{"compound": "tetragonal ThOsPO", "space_group": "P4/nmm, #129", "method": "PBEsol, quasi-harmonic to first order", "mean linear thermal expansion at 300 K by PBEsol [10⁻⁶/K]": 6.9, "mean linear thermal expansion from 300 to 1000 K by PBEsol [10⁻⁶/K]": 7.4, "mean Grüneisen parameter at 300 K by PBEsol": 1.59}
{"compound": "tetragonal YGeTe₄", "space_group": "P4/nmm, #129", "method": "r²SCAN+D4", "width of the hyperbolic range of photon energy [eV]": 0.70, "chroma C*": 10, "lightness L*": 80, "redness a*": 2, "yellowness b*": 10, "least plasma energy over polarisations [eV]": 0.30}